DFT results

When Hf2NbAl (space group Cmcm) is calculated with r2SCAN meta-GGA, the bulk modulus is 127 GPa. We ran r2SCAN meta-GGA on Rb5YO4 (space group Pmmn) and found that its bulk modulus is 32 GPa.